Relaxed structures from a DFT study of Zn on Hf's site in free-standing monolayer 1T-HfS2

They can include metastable forms and reference structures, such as a clean host or a free molecule. Learned potentials proposed many of the starting structures, and made any amorphous part.

A slab (Hf35S72Zn, charge +2), relaxed in rev-vdW-DF2:
108
Lattice="21.7761 0 0 -10.888 18.8586 0 0 0 19" pbc="T T F"
S 2.041 1.196 7.74
S 10.872 16.492 7.74
S -7.217 16.739 7.889
S 5.542 1.105 7.984
S 3.679 4.256 8.047
S 9.041 13.544 8.048
S 12.702 13.507 7.985
S -5.427 13.574 7.971
S -1.787 13.604 8.009
S -3.581 16.771 7.972
S 9.128 1.092 8.078
S 7.286 4.228 8.133
S -1.847 7.282 8.127
S 1.832 7.302 8.119
S -3.634 10.433 8.053
S 0.019 10.447 8.065
S 10.869 10.435 8.134
S 14.505 10.408 8.077
S 3.66 10.46 8.126
S 1.85 13.619 8.066
S 5.48 13.621 8.12
S 0.036 16.79 8.054
S 3.658 16.816 8.129
S 12.724 1.1 8.154
S -0.203 4.075 8.244
S 10.907 4.213 8.189
S 5.449 7.33 8.179
S 9.073 7.334 8.193
S 12.692 7.307 8.188
S 16.297 7.289 8.153
S 7.264 10.475 8.18
S 7.257 16.996 8.244
S 16.396 1.077 8.332
S 18.154 4.121 8.332
S 14.536 4.18 8.26
Zn -10.127 18.419 8.605
Hf 1.919 3.152 9.331
Hf 9.117 15.62 9.332
Hf -9.038 15.692 9.348
Hf -7.22 18.84 9.347
Hf -7.248 12.578 9.445
Hf -3.617 12.568 9.449
Hf -5.416 15.699 9.369
Hf -1.805 15.707 9.45
Hf -3.628 18.846 9.445
Hf 5.495 3.117 9.526
Hf 0.039 6.323 9.523
Hf -1.814 9.439 9.51
Hf 1.818 9.444 9.544
Hf -5.462 9.47 9.548
Hf 10.936 12.541 9.527
Hf -0.004 12.574 9.481
Hf 3.618 12.562 9.545
Hf 1.806 15.71 9.511
Hf 5.432 15.664 9.524
Hf -0.044 18.854 9.549
Hf 14.401 0.02 9.606
Hf 9.079 3.145 9.591
Hf 3.656 6.291 9.644
Hf 7.262 6.284 9.638
Hf 18.071 6.378 9.605
Hf 5.457 9.422 9.623
Hf 9.077 9.427 9.639
Hf 12.704 9.423 9.591
Hf 7.268 12.547 9.645
Hf 12.666 3.168 9.679
Hf 10.866 6.299 9.661
Hf 14.477 6.305 9.678
S 20.769 0.581 9.806
Hf 16.256 3.187 9.807
Hf -1.918 3.41 9.963
Hf 6.977 18.815 9.963
S -9.042 17.793 10.694
S -7.241 14.676 10.835
S -5.443 17.791 10.835
S 3.578 2.047 10.859
S -1.814 11.537 10.933
S -5.424 11.555 10.938
S -3.64 14.674 10.874
S -0.011 14.661 10.933
S 10.905 14.737 10.86
S -1.832 17.779 10.939
S 7.236 2.044 10.979
S 1.791 5.126 10.95
S 5.433 5.183 11.04
S -3.616 8.428 11.019
S -0.006 8.372 10.983
S 3.601 8.382 11.043
S 1.799 11.533 10.978
S 5.429 11.549 11.043
S 9.115 11.561 11.041
S 12.736 11.57 10.98
S 3.635 14.678 10.984
S 7.344 14.744 10.951
S 1.781 17.776 11.02
S -0.036 1.967 11.052
S 10.849 2.059 11.056
S 14.446 2.065 11.149
S 9.059 5.216 11.082
S 12.683 5.25 11.124
S 16.323 5.316 11.148
S 7.253 8.385 11.084
S 10.9 8.405 11.082
S 14.529 8.433 11.055
S 9.167 17.906 11.053
S -1.807 5.408 11.21
S 5.301 17.72 11.21
S 18.104 2.12 11.26

A slab (Hf35S72Zn, charge +1, net moment 1 μB), relaxed in rev-vdW-DF2:
108
Lattice="21.7761 0 0 -10.888 18.8586 0 0 0 19" pbc="T T F"
S 10.937 16.531 7.643
S 2.061 1.318 7.902
S 12.731 13.548 7.933
S 9.053 13.562 7.898
S -7.201 16.792 7.917
S 5.517 1.101 8.023
S 14.54 10.431 8.037
S 7.258 10.472 8.045
S 10.893 10.452 8.018
S -5.419 13.596 7.984
S -1.812 13.603 8.017
S 1.801 13.602 8.014
S 5.429 13.589 7.986
S -3.604 16.783 8
S -0.013 16.779 8.025
S 3.581 16.794 8.018
S 7.149 16.853 7.957
S 9.089 1.072 8.05
S 12.684 1.076 8.065
S 16.292 1.103 8.099
S 7.273 4.213 8.084
S 10.902 4.199 8.092
S 14.549 4.181 8.146
S 1.788 7.282 8.136
S 5.448 7.336 8.099
S 9.08 7.33 8.075
S 12.722 7.315 8.084
S 16.368 7.282 8.127
S -3.613 10.432 8.062
S -0.004 10.434 8.069
S 3.623 10.442 8.053
S 3.606 4.214 8.167
S -1.795 7.265 8.158
S -0.106 4.061 8.336
S 18.286 4.077 8.33
Zn -10.233 18.542 8.592
S 20.256 0.628 8.919
Hf 9.084 15.701 9.155
Hf -9.069 15.75 9.308
Hf 3.624 0.022 9.418
Hf -7.257 12.583 9.428
Hf 10.918 12.587 9.404
Hf -5.44 15.72 9.404
Hf 5.408 15.666 9.389
Hf 7.24 0.01 9.49
Hf 10.836 0.003 9.508
Hf 14.394 0.007 9.516
Hf 5.451 3.154 9.524
Hf 9.074 3.153 9.531
Hf 7.27 6.297 9.545
Hf 10.888 6.299 9.535
Hf -5.436 9.424 9.526
Hf -1.817 9.406 9.548
Hf 1.823 9.417 9.532
Hf 5.451 9.418 9.526
Hf 9.084 9.446 9.495
Hf 12.715 9.434 9.494
Hf -3.633 12.561 9.469
Hf -0.014 12.552 9.475
Hf 3.615 12.553 9.463
Hf 7.264 12.569 9.471
Hf -1.824 15.707 9.461
Hf 1.789 15.695 9.453
Hf 12.698 3.164 9.565
Hf 0.024 6.275 9.647
Hf 3.646 6.262 9.583
Hf 14.519 6.288 9.567
Hf 18.157 6.253 9.605
Hf 6.97 18.808 9.585
Hf 16.347 3.164 9.655
Hf 1.793 3.108 9.76
Hf -1.708 3.148 10.084
S 9.214 18.083 10.555
S 10.829 14.765 10.746
S -9.131 17.821 10.686
S -7.288 14.688 10.821
S 7.339 14.759 10.789
S -5.45 11.542 10.924
S -1.817 11.539 10.947
S 1.816 11.54 10.942
S 5.458 11.571 10.928
S 9.099 11.576 10.899
S 12.691 11.57 10.897
S -3.648 14.671 10.895
S -0.009 14.659 10.916
S 3.628 14.662 10.893
S -5.442 17.789 10.883
S -1.817 17.786 10.941
S 3.72 2.016 11.004
S 7.279 2.081 10.971
S 10.875 2.079 10.981
S 14.465 2.055 11.017
S 5.484 5.238 11.011
S 9.087 5.245 10.989
S 12.693 5.248 11.008
S -3.63 8.398 11.009
S 0.011 8.409 11.023
S 3.649 8.425 10.995
S 7.28 8.411 10.973
S 10.895 8.411 10.959
S 14.51 8.408 10.98
S 5.35 17.702 10.996
S 1.786 17.773 10.954
S 18.036 1.994 11.137
S 1.871 5.304 11.087
S 16.311 5.256 11.068
S -1.813 5.354 11.216
S 0.15 2.281 11.357

A slab (Hf35S72Zn), relaxed in rev-vdW-DF2:
108
Lattice="21.7761 0 0 -10.888 18.8586 0 0 0 19" pbc="T T F"
S 10.938 16.544 7.637
S 2.057 1.32 7.915
S 12.729 13.549 7.922
S 9.05 13.563 7.891
S -7.2 16.802 7.912
S 5.521 1.105 8.031
S 14.54 10.427 8.027
S 7.26 10.473 8.048
S 10.891 10.454 8.017
S -5.415 13.6 7.971
S -1.805 13.607 8.016
S 1.807 13.604 8.021
S 5.427 13.591 7.994
S -3.597 16.789 8
S -0.006 16.783 8.033
S 3.585 16.796 8.031
S 7.143 16.857 7.966
S 9.097 1.078 8.06
S 12.69 1.081 8.077
S 16.3 1.108 8.111
S 7.276 4.213 8.097
S 10.904 4.2 8.107
S 1.789 7.285 8.139
S 5.455 7.337 8.103
S 9.082 7.33 8.084
S 12.72 7.314 8.088
S 16.367 7.278 8.123
S -3.609 10.433 8.053
S 0.002 10.437 8.071
S 3.624 10.445 8.06
S 3.609 4.21 8.173
S 14.548 4.18 8.157
S -1.79 7.265 8.156
S -0.104 4.061 8.348
S 18.286 4.069 8.336
Zn -10.235 18.546 8.62
S 20.244 0.641 8.905
Hf 9.085 15.7 9.143
Hf -9.066 15.754 9.297
Hf 3.621 0.026 9.425
Hf -7.255 12.588 9.409
Hf 10.919 12.589 9.397
Hf -5.438 15.725 9.393
Hf 5.409 15.665 9.402
Hf 7.236 0.012 9.494
Hf 10.833 0.003 9.518
Hf 14.391 0.007 9.526
Hf 5.449 3.156 9.534
Hf 9.072 3.153 9.546
Hf 10.886 6.301 9.546
Hf -5.434 9.428 9.515
Hf -1.816 9.407 9.543
Hf 1.824 9.416 9.539
Hf 5.447 9.417 9.528
Hf 9.083 9.448 9.499
Hf 12.717 9.435 9.489
Hf -3.632 12.564 9.459
Hf -0.014 12.552 9.477
Hf 3.613 12.553 9.475
Hf 7.261 12.57 9.472
Hf -1.823 15.708 9.462
Hf 1.788 15.695 9.463
Hf 12.697 3.166 9.581
Hf 0.026 6.274 9.649
Hf 3.643 6.259 9.577
Hf 7.268 6.297 9.555
Hf 14.52 6.29 9.569
Hf 18.158 6.255 9.598
Hf 6.969 18.812 9.602
Hf 16.346 3.166 9.668
Hf 1.785 3.107 9.779
Hf -1.711 3.153 10.094
S 9.223 18.089 10.537
S 10.83 14.773 10.736
S -9.123 17.81 10.694
S -7.287 14.686 10.807
S 7.346 14.759 10.789
S -5.451 11.545 10.91
S -1.822 11.539 10.941
S 1.812 11.54 10.947
S 5.462 11.571 10.932
S 9.103 11.582 10.897
S 12.695 11.578 10.887
S -3.652 14.669 10.887
S -0.012 14.659 10.919
S 3.627 14.661 10.903
S -5.439 17.785 10.882
S -1.815 17.785 10.945
S 3.719 2.016 11.013
S 7.278 2.08 10.979
S 10.876 2.079 10.993
S 14.468 2.055 11.028
S 5.481 5.242 11.016
S 9.088 5.25 11
S 12.697 5.254 11.018
S -3.632 8.401 11
S 0.006 8.411 11.023
S 3.652 8.425 10.996
S 7.281 8.416 10.977
S 10.899 8.419 10.961
S 14.512 8.416 10.976
S 5.352 17.702 11.01
S 1.789 17.774 10.964
S 1.874 5.308 11.091
S 16.315 5.265 11.071
S 18.036 1.997 11.154
S -1.817 5.361 11.218
S 0.144 2.27 11.363

A slab (Hf35S72Zn, charge -1, net moment 1 μB), relaxed in r2SCAN+rVV10:
108
Lattice="21.7999 0 0 -10.8999 18.8793 0 0 0 19" pbc="T T F"
S 7.267 4.194 8.039
S 10.899 4.191 8.039
S 14.533 4.194 8.039
S 9.081 7.343 8.041
S 12.718 7.343 8.041
S 10.899 10.488 8.046
S 5.453 1.037 8.057
S 9.084 1.038 8.055
S 12.715 1.038 8.055
S 16.346 1.037 8.058
S 1.838 1.057 8.053
S 19.962 1.057 8.053
S 0 4.202 8.058
S 3.628 4.2 8.055
S 18.171 4.2 8.055
S -1.808 7.345 8.069
S 1.808 7.345 8.069
S 5.444 7.346 8.054
S 16.356 7.346 8.054
S -3.627 10.492 8.07
S 0 10.49 8.079
S 3.626 10.492 8.071
S 7.259 10.491 8.059
S 14.54 10.491 8.058
S -5.443 13.639 8.076
S -1.816 13.632 8.081
S 1.815 13.632 8.081
S 5.443 13.639 8.076
S 9.074 13.634 8.064
S 12.724 13.634 8.064
S -7.259 16.773 8.065
S -3.635 16.769 8.074
S 0 16.77 8.071
S 3.634 16.769 8.074
S 7.258 16.773 8.066
S 10.9 16.753 8.058
Zn 0 0 9.519
Hf 7.231 -0.002 9.498
Hf 18.264 -0.002 9.506
Hf -1.768 3.06 9.501
Hf 1.768 3.06 9.501
Hf 5.421 3.128 9.467
Hf 9.074 3.138 9.474
Hf 12.725 3.138 9.474
Hf 16.378 3.128 9.467
Hf -3.615 6.26 9.494
Hf 0 6.258 9.525
Hf 3.615 6.26 9.495
Hf 7.255 6.287 9.475
Hf 10.9 6.291 9.472
Hf 14.544 6.287 9.475
Hf -5.45 9.438 9.497
Hf -1.818 9.426 9.514
Hf 1.818 9.426 9.514
Hf 5.449 9.438 9.497
Hf 9.081 9.449 9.48
Hf 12.718 9.449 9.479
Hf -7.285 12.615 9.503
Hf -3.644 12.589 9.519
Hf 0 12.584 9.52
Hf 3.643 12.589 9.519
Hf 7.284 12.615 9.504
Hf 10.9 12.618 9.477
Hf -5.479 15.747 9.532
Hf -1.826 15.738 9.518
Hf 1.825 15.738 9.518
Hf 5.478 15.747 9.532
Hf -9.132 15.815 9.509
Hf 9.131 15.815 9.509
Hf -7.365 18.877 9.505
Hf 0 18.877 9.496
Hf 3.668 18.877 9.498
S 3.645 2.104 10.941
S 7.268 2.107 10.922
S 10.9 2.105 10.921
S 14.532 2.107 10.922
S 18.155 2.104 10.942
S -1.827 5.246 10.939
S 1.826 5.246 10.939
S 5.458 5.238 10.921
S 9.085 5.243 10.911
S 12.714 5.243 10.911
S 16.341 5.239 10.921
S -3.641 8.386 10.936
S 3.64 8.386 10.937
S 7.273 8.383 10.923
S 10.9 8.385 10.914
S 14.526 8.383 10.923
S -5.455 11.528 10.941
S 5.454 11.528 10.941
S 9.09 11.528 10.929
S 12.709 11.528 10.928
S -7.268 14.672 10.948
S 7.267 14.672 10.948
S 10.9 14.669 10.949
S -5.442 17.837 10.944
S -1.814 17.837 10.938
S 1.813 17.837 10.938
S 5.441 17.837 10.945
S 0 2.125 10.954
S 0 8.391 10.95
S -1.818 11.533 10.952
S 1.818 11.533 10.952
S -3.631 14.681 10.955
S 0 14.684 10.953
S 3.63 14.681 10.956
S -9.059 17.816 10.961
S 9.059 17.816 10.961

A slab (Hf35S72Zn, charge -1, net moment 1 μB), relaxed in rev-vdW-DF2:
108
Lattice="21.7761 0 0 -10.888 18.8586 0 0 0 19" pbc="T T F"
S 5.451 1.037 8.043
S 9.076 1.036 8.045
S 12.701 1.035 8.046
S 16.327 1.036 8.045
S 1.848 1.067 8.028
S 19.93 1.065 8.031
S 3.623 4.202 8.043
S 7.259 4.19 8.025
S 10.888 4.186 8.026
S 14.518 4.19 8.026
S 18.153 4.2 8.044
S 5.435 7.341 8.045
S 9.07 7.335 8.025
S 12.706 7.335 8.025
S 16.341 7.341 8.045
S 7.248 10.48 8.044
S 10.888 10.475 8.024
S 14.528 10.48 8.044
S 9.06 13.618 8.042
S 12.715 13.618 8.041
S 10.887 16.722 8.026
S -7.246 16.756 8.048
S 0 4.204 8.051
S -1.804 7.34 8.066
S 1.804 7.34 8.066
S -3.619 10.482 8.066
S 0 10.479 8.079
S 3.62 10.483 8.066
S -5.433 13.625 8.065
S -1.812 13.618 8.079
S 1.813 13.618 8.079
S 5.433 13.626 8.067
S -3.629 16.75 8.066
S 0 16.751 8.067
S 3.629 16.75 8.068
S 7.245 16.756 8.051
Zn 0.002 0.006 9.484
Hf 3.533 0 9.499
Hf 7.222 0 9.501
Hf 10.888 0 9.501
Hf 14.554 -0.001 9.502
Hf 18.243 -0.001 9.503
Hf -1.766 3.06 9.503
Hf 1.766 3.061 9.502
Hf 5.416 3.127 9.465
Hf 9.064 3.135 9.474
Hf 12.712 3.135 9.474
Hf 16.361 3.126 9.467
Hf -3.611 6.254 9.501
Hf 0 6.253 9.535
Hf 3.611 6.254 9.501
Hf 7.248 6.282 9.473
Hf 10.888 6.286 9.468
Hf 14.529 6.281 9.474
Hf -5.444 9.429 9.5
Hf -1.817 9.417 9.527
Hf 1.817 9.417 9.527
Hf 5.444 9.429 9.501
Hf 9.071 9.44 9.473
Hf 12.705 9.441 9.473
Hf -7.277 12.603 9.499
Hf -3.641 12.576 9.527
Hf 0 12.572 9.532
Hf 3.641 12.576 9.527
Hf 7.277 12.603 9.5
Hf 10.888 12.604 9.463
Hf -5.473 15.732 9.534
Hf -1.824 15.723 9.527
Hf 1.824 15.723 9.528
Hf 5.472 15.731 9.537
Hf -9.122 15.798 9.497
Hf 9.121 15.798 9.5
S 7.259 2.108 10.935
S 10.888 2.107 10.935
S 14.517 2.108 10.936
S 5.455 5.232 10.934
S 9.076 5.24 10.922
S 12.7 5.239 10.922
S 16.321 5.233 10.935
S 7.269 8.375 10.934
S 10.888 8.379 10.921
S 14.507 8.376 10.934
S 9.085 11.518 10.933
S 12.692 11.518 10.933
S 10.888 14.651 10.949
S 0.001 2.126 10.97
S 3.643 2.103 10.951
S 18.134 2.103 10.953
S -1.826 5.239 10.959
S 1.826 5.239 10.958
S -3.64 8.378 10.956
S 0 8.382 10.975
S 3.64 8.378 10.957
S -5.453 11.518 10.956
S -1.818 11.523 10.975
S 1.818 11.522 10.976
S 5.453 11.517 10.957
S -7.265 14.657 10.956
S -3.63 14.668 10.974
S 0 14.671 10.976
S 3.629 14.667 10.976
S 7.264 14.656 10.958
S -9.049 17.794 10.965
S -5.439 17.82 10.957
S -1.813 17.822 10.957
S 1.813 17.822 10.957
S 5.438 17.82 10.96
S 9.048 17.793 10.967

A slab (Hf35S72Zn, charge -2), relaxed in rev-vdW-DF2:
108
Lattice="21.7761 0 0 -10.888 18.8586 0 0 0 19" pbc="T T F"
S 5.45 1.037 8.043
S 9.075 1.036 8.044
S 12.701 1.036 8.044
S 16.326 1.037 8.042
S 1.84 1.062 8.033
S 19.936 1.063 8.032
S 3.623 4.202 8.043
S 7.259 4.191 8.025
S 10.888 4.187 8.024
S 14.517 4.191 8.024
S 18.153 4.202 8.042
S 5.435 7.342 8.045
S 9.07 7.336 8.025
S 12.706 7.336 8.025
S 16.341 7.342 8.044
S 7.247 10.481 8.045
S 10.888 10.476 8.025
S 14.528 10.481 8.045
S 9.061 13.619 8.043
S 12.715 13.62 8.043
S 10.888 16.733 8.032
S 0 4.207 8.05
S -1.803 7.341 8.067
S 1.804 7.341 8.068
S -3.619 10.483 8.067
S 0 10.48 8.08
S 3.619 10.483 8.067
S -5.432 13.626 8.068
S -1.812 13.619 8.08
S 1.812 13.619 8.08
S 5.432 13.626 8.068
S -3.629 16.75 8.068
S 3.629 16.75 8.068
S -7.245 16.755 8.051
S 0 16.751 8.067
S 7.245 16.755 8.051
Zn 0 0 9.504
Hf 3.531 0 9.5
Hf 7.221 0 9.5
Hf 10.888 0 9.5
Hf 14.555 0 9.5
Hf 18.244 0.001 9.499
Hf -1.766 3.059 9.499
Hf 1.766 3.058 9.5
Hf 5.415 3.126 9.462
Hf 9.064 3.135 9.472
Hf 12.712 3.135 9.472
Hf 16.361 3.127 9.461
Hf -3.611 6.254 9.5
Hf 0 6.252 9.538
Hf 3.611 6.254 9.5
Hf 7.247 6.282 9.473
Hf 10.888 6.286 9.468
Hf 14.529 6.283 9.472
Hf -5.444 9.429 9.5
Hf -1.817 9.417 9.528
Hf 1.817 9.417 9.528
Hf 5.444 9.429 9.501
Hf 9.071 9.441 9.473
Hf 12.705 9.442 9.473
Hf -7.277 12.605 9.501
Hf -3.641 12.576 9.528
Hf 0 12.572 9.533
Hf 3.641 12.576 9.528
Hf 7.278 12.605 9.5
Hf 10.888 12.607 9.463
Hf -5.473 15.733 9.539
Hf -1.824 15.723 9.528
Hf 1.824 15.724 9.528
Hf 5.473 15.732 9.538
Hf -9.123 15.8 9.5
Hf 9.122 15.8 9.5
S 3.643 2.103 10.949
S 7.259 2.109 10.933
S 10.888 2.108 10.933
S 14.517 2.109 10.932
S 18.133 2.103 10.948
S 5.456 5.232 10.933
S 9.076 5.24 10.92
S 12.7 5.24 10.92
S 16.32 5.232 10.932
S 7.269 8.375 10.934
S 10.888 8.378 10.92
S 14.507 8.375 10.933
S 9.085 11.518 10.933
S 12.691 11.517 10.933
S 10.888 14.652 10.95
S 0 2.126 10.968
S -1.828 5.239 10.957
S 1.827 5.239 10.958
S -3.64 8.377 10.955
S 0 8.383 10.976
S 3.64 8.378 10.956
S -5.453 11.517 10.956
S -1.818 11.523 10.976
S 1.818 11.523 10.976
S 5.453 11.517 10.956
S -7.265 14.657 10.958
S -3.628 14.667 10.976
S 0 14.671 10.976
S 3.629 14.668 10.976
S 7.265 14.657 10.958
S -9.047 17.796 10.968
S -5.438 17.822 10.958
S -1.813 17.823 10.956
S 1.813 17.823 10.956
S 5.438 17.822 10.957
S 9.047 17.796 10.968
